First-principles data

1. neutral complex [Sn(H$_{3}$SiO$_{4}$)$_{2}$(OH)$_{2}$(H$_{2}$O)$_{2}$] in water, octahedral, singlet, ligand bound by 2 O, protonated at O ×6; ligand, in any protonation state: silicate: B3LYP-D4/C-PCM with 12 explicit outer waters mean bond length from Sn to the ligand's O 2.040 Å, mean bond length from Sn to hydroxide 2.034 Å, mean bond length from Sn to water 2.191 Å, number of hydrogen bonds donated to the outer waters 9, number of hydrogen bonds accepted from the outer waters 5